At the DFT-r2SCAN level, the (100) surface of ramsdellite TiO2 in Pnma (ending in O over Ti, from the bulk band edges) shows an ionization energy of 8.20 eV. Experiment gives TiO2 (phase not stated) an ionisation energy of 7.3 eV.
According to r2SCAN with HSE06 band edges, a F_{O} center in V2Mg3O8 in R-3m (site multiplicity 18, Wyckoff letter h, frac. coords 0.15 0.85 0.58) has an emission width at 300 K (hole capture at charge 0) of 0.73 eV.
According to r2SCAN with HSE06 band edges, a Pb_{Bi} center in Ti3Bi6TeO18 in P1 (lattice site 1a (0 0 0), growth environment most favourable for its incorporation) (remark: further charges may be stable) has a formation energy with Fermi level at valence band top (charge -1) of 2.23 eV.
At the r2SCAN+rVV10 level, a random alloy of GeSe0.625Te0.375 in Pnma (remark: The semilocal gap was 0.10 eV narrower at other k-points than at the end members' valleys, so the gap is too wide by about that) shows a volume of 25.6 Å³ per atom.
At the DFT-r2SCAN level, a neutral v_{Sc} center in Sc2SbS in Pnma (4c site (0.16, 0.25, 0.24), under Sc-rich conditions) shows a formation energy of 2.21 eV.
According to DFT-HSE06, the (001) surface of Ca2InNbO6 in P21/c (ending in 2 O over InNb, from the bulk band edges) has an ionization energy of 7.31 eV.
According to DFT-r2SCAN, the Mo3V3Sb2(01-12) surface in R32 (top layer Sb, then VMo) has a tensile surface stress averaged over directions of 4.2 N/m.
According to DFT-HSE06, the PdBi2CaO6(10-14) surface in R3 (top layer O, then 2 O, from the bulk band edges) has an electron affinity of 2.45 eV.
At the DFT-r2SCAN level, the C15 Ir2Y(100) surface (top layer half a plane of Y, then 2 Ir) shows a surface energy of 2.11 J/m².
At the DFT-r2SCAN level, the (110) surface of MgCo2S4 in Fd-3m (ending in MgCoS2 over S and, on the other side, ending in S over Co) shows a mean surface energy of 1.08 J/m² and a mean tensile surface stress averaged over directions of -0.1 N/m.
At the DFT-r2SCAN level, a random substitutional alloy of Ca3.75Sr1.25Si3 in I4/mcm shows a formation energy of -0.53 eV per atom.
According to PBE0, the Si_{Hf}-Ca_{Hf} associate in monoclinic HfO2 (remark: the host may rearrange around Ca_Hf–Si_Hf(0)) has a transition level above valence band (0/-2) of 1.95 eV.
At the r2SCAN+rVV10 with HSE06 band edges level, a N_{Se} center in Y2Se3 in Fddd (Wyckoff position 32h (0.12, 0.37, 0.21), at the chemical potential limit most favourable to the defect) (remark: further charges may be stable) shows a formation energy with Fermi level in mid gap of 1.55 eV.
According to DFT-HSE06, a P_{S} center in HfS2 in R-3m has a transition level above valence band (0/-1) of 0.68 eV and a transition level below conduction band (0/-1) of 1.10 eV.
At the DFT-HSE06 level, the (103) surface of CaB2C2 in I4/mcm (ending in BC over Ca, from the bulk band edges) shows an electron affinity of 3.02 eV.
At the DFT-HSE06 level, a v_{O} center in alpha-WLa2O6 (Wyckoff site 2a, x = 0, y = 0.01, z = 0.54) (remark: further charges may be stable) shows a transition level above valence band (+2/+1) of 3.54 eV and a transition level below conduction band (+2/+1) of 0.80 eV.
According to DFT-r2SCAN, the FeMn3Ta4(010) surface in Pmmm (top layer Ta2Mn2, then Ta2MnFe and, on the other side, top layer Ta2MnFe, then Ta2Mn2) has a mean surface energy of 2.80 J/m² and a mean tensile surface stress averaged over directions of 2.3 N/m.
At the r2SCAN+rVV10 level, the Zn2CdMg2Se5(152) surface in Imm2 (top layer Zn2CdMg2Se5, then Zn2CdMg2Se5, from the bulk band edges) shows an ionization energy of 5.99 eV.
According to DFT-r2SCAN, the FeCa2N2(001) surface in C2/m (top layer Ca, then N) has a filled surface states above valence top of 0.17 eV, an empty surface states below conduction bottom of 0.24 eV and a tensile surface stress averaged over directions of 1.5 N/m.
According to DFT-r2SCAN, the Pt4B3(110) surface in C2/c (top layer B, then Pt and Pt) has a work function of 5.24 eV.
At the DFT-r2SCAN level, an isolated As solute atom in B2 AlCo (remark: it replaces Al) shows a heat of solution at saturation of 1.02 eV and a change of volume of 1.2 Å³ per solute atom.
According to DFT-HSE06, the (010) surface of Ba12FeSi3S20 in Pm (ending in 2 Ba over 2 S, from the bulk band edges) has an electron affinity of 2.76 eV.
At the r2SCAN with HSE06 band edges level, a Co_{Ga} center in chalcopyrite GaAgS2 shows a zero phonon line (electron capture at charge 0) of 1.35 eV, a relaxation energy (electron capture at charge 0) of 0.16 eV, an emission peak if radiative (electron capture at charge 0) of 1.19 eV and an emission width at 300 K (electron capture at charge 0) of 0.22 eV.
At the DFT-HSE06 level, the (01-12) surface of ternary skutterudite Rh2Ge3Se3 in R-3 (ending in Se over 2 Ge, from the bulk band edges) shows an electron affinity of 3.93 eV.